Computed values

compound	space group	system	method	theoretical energy gap [eV]
CdHNa2Sb	P4/mmm	-	MN12-SX	0.00
Cu3Al5	Fmm2	on the lattice of Ag3Al5	LAK	0.00
scheelite-type zirconium orthogermanate	-	-	DD-RSH-CAM	7.25
YAgSi	P63mc	-	DFT-HSE06	0.00